DFT results

At the PBEsol level, Si: the Si(001) surface with 1 Si and 4 H added, structure b7fe5a shows an energy relative to the starting structure of -1.22 eV.